Calculated properties

Crystal  Symmetry  System  Functional  Remark  Result
Cu2O(100) with 5.6×10¹⁴ cm⁻² bridging OH (copper native oxide model)  -  reaction O-H* + MoCl5 → O-MoCl4* + HCl at a full inhibitor layer of bis(dimethylamino)dimethylsilane (bound by SiMe2(NMe2)2 + H* → SiC4H12N* + C2H7N; 1.4 per nm²), A = 1.43 nm², P = 10 Pa  transition-state theory on optB88-vdW//r²SCAN+rVV10  not checked against measurements; an unconfirmed saddle; with estimated vibrations  Arrhenius activation energy of the reaction from the adsorbed state (400 °C) 0.74 eV; log10 of the rate constant of the reaction from the adsorbed state in s⁻¹ (400 °C) 7.7; log10 of the reverse rate constant in s⁻¹ (400 °C) 6.5; log10 of the reaction probability per collision (400 °C) 0.0
an isolated pair of neutral Si and Hf atoms  -  lowest electronic state found, spin-unrestricted  scalar-relativistic MP2  unlike r2SCAN's  net number of unpaired spins (1.3 Å apart) 0.00
t-Hf0.5Zr0.5O2:Ga (P42/nmc) with 6.25% Ga on the cation sublattice and 1.56% charge-compensating V_O on the O sublattice  -  epitaxial constraint: polar phase (001), biaxial strain -3%, orientation of lowest energy for this phase, 1 SQS, Hf15Zr15Ga2O63  LDA  the same calculation in r2SCAN+rVV10 missed its lab check  mean static permittivity (at fixed strain) 35.2; static permittivity normal to the film (at fixed strain, with its fourfold axis along the film's normal) 19.0; lowest principal static permittivity (at fixed strain) 18.9; middle principal static permittivity (at fixed strain) 38.7; highest principal static permittivity (at fixed strain) 48.0
Br⁻ formation from gaseous IrOBr3 by electron-induced ion-pair dissociation, leaving IrOBr2⁺  -  -  ωB97M-V//ωB97X-D3(BJ)  not checked against measurements  thermochemical threshold energy at 0 K 7.85 eV
Cl-Si(110) surface  -  reaction AsH3(g) + Cl* → AsH2* + HCl(g) (exchange with a surface group; the two bonds swap partners) at a surface Si atom, in-plane supercell area of 1.25 nm²  HSE06-D3(BJ)//r²SCAN+rVV10  not checked against measurements; includes a rearrangement after desorption; includes the strain of a crowded layer  overall barrier (largest rise from any state to a later one, desorption included) 3.12 eV
gas-phase bond fission of SiHF2Cl yielding SiHF2 + Cl  -  -  CCSD(T)//ωB97X-D3(BJ)  not checked against measurements  bond dissociation energy at 0 K 5.02 eV
free-standing (001) slab of tetragonal (P42/nmc) ZrO2 with 6 cation layers  -  orientation given for a 3.6 × 3.6 × 5.2 Å bulk cell, each surface carrying 2 adsorbed NH3 per 26 Å²  HSE06 on r²SCAN+rVV10 geometries  not checked against measurements; the lowest empty level may be a vacuum state; it may have no barrier to the lower form; sensitive to the arrangement of H; only metastable; the k-mesh can miss a band edge  electron affinity (mean of both faces) 0.62 eV; theoretical band gap (counting any surface states) 4.51 eV
Al2O3 on Al0.25Ga0.75N(0001)  -  O atom (bonded to 2 Al at 1.70 to 1.73 Å with an angle of 133°; 1.5 Å from the defect's centre; 4.9 Å into the amorphous Al2O3 from the interface at the Ga face (0001) of Al0.25Ga0.75N) at an O vacancy (charge +1; spin moment 1 μB; 4.8 Å into the amorphous Al2O3 from the interface at the Ga face (0001) of Al0.25Ga0.75N) in a stack  HSE06 ΔSCF  atoms' shifts narrowly missed their lab check; one small model of the interface; the glass has partly ordered; the mean of any spin-split line; atoms move off their sites  core-level O 1s binding-energy shift (relative to the same atom without the defect) 0.72 eV
pristine Ru(0001)  -  surface Ru atom (bonded to 9 Ru, and to Ta of the adsorbate; 0.1 Å above the adsorbate-free surface's top heavy atom) beside reacted Ta(NMe2)5 (split into C8H24N4Ta (on Ru) and C2H6N (on Ru)), at a coverage of 0.99/nm²  RPBE ΔSCF on r²SCAN+rVV10 geometries  its lab check passed, but had no case like this; other products may be lower  core-level Ru 3d5/2 binding energy (from the Fermi level, calibrated to one measured line) 279.68 eV; core-level Ru 3d5/2 binding-energy shift (relative to the substrate's own line) -0.31 eV
a 2-atom Al cluster on monolayer h-BN  -  unreacted with the surface  r²SCAN+rVV10  this method missed its lab check  energy of the heaped or upright form less the flat-lying form 0.22 eV
molybdenum disilicide (MoSi2)  I4/mmm, no. 139  lithium substituting for silicon  optB86b-vdW on r²SCAN geometries  not checked against measurements; may not be converged with the cell's size  solution energy (against bulk Li and bulk Si) 0.86 eV
Cu  Fm-3m  H-S pair (interstitial H and S on Cu's site), 108-site supercell  RPBE on rescaled r²SCAN geometries  not checked against measurements; only an order of magnitude, with no vibrational entropy  log10 of the equilibrium pairing constant (the pairs' concentration over the product of the lone atoms', all per host atom, in dilute solution at 100 °C) 1.6; log10 of the equilibrium pairing constant (the pairs' concentration over the product of the lone atoms', all per host atom, in dilute solution at 400 °C) 1.4
α-cristobalite SiO2(101) surface with 4.9 single silanols/nm²  -  etch step (*O)2Si(OH)2 + H2O(g) + NH3(g) → (*O)Si(OH)3 + *OH + NH3(g) (H2O breaking the Si-O back bond, with NH3 as the proton's relay; once the site has reacted with 1 H2O), simulation cell of 1.63 nm²  r²SCAN+rVV10  the saddle covers only a later part of the step  change in the cell's outward dipole (at the transition state, from the surface before the step) 0.75 e Å
bare W(110) surface  -  reaction SiH(NMe2)3 → SiH(NMe2)2* + NMe2* (SiH(NMe2)3 = tris(dimethylamino)silane) at a full inhibitor layer of butanethiol (bound by BuSH → C4H9* + S* + ½ H2; 2.7 per nm²), A = 1.48 nm² per cell  r²SCAN+rVV10  an unconfirmed saddle; the inhibitors move aside, over an unknown barrier  reacting Si-N distance at the transition state 2.56 Å; reacting N-W distance at the transition state 2.20 Å
low-density amorphous InGaZnO4 (5.53 g/cm³) with one O atom replaced by Cl  -  host O site (original neighbors: Ga 1.86 Å, Zn 1.96 Å, In 2.11 Å), Fermi level: CBM, references: 1/2 Cl2, 1/2 O2  r2SCAN  a learned potential made the glass; not checked against measurements; one site in one model  formation energy (charge +1) 0.90 eV
4H-silicon carbide  -  indium substituting for carbon, 4H structure, defect on C_h with net charge +2 and 3 unpaired electrons, carrier scattering not included, mean over crystal directions  r²SCAN + T-matrix and Boltzmann transport  this method missed its lab check on dopants that give free carriers; the defect's scattering is probably a little low; leaves out scattering by the defect's spin or reorientation; rough, as it's largely extrapolated to long waves  lattice thermal conductivity at 300 K (1e21 defects/cm³) 42.6 W/(m K)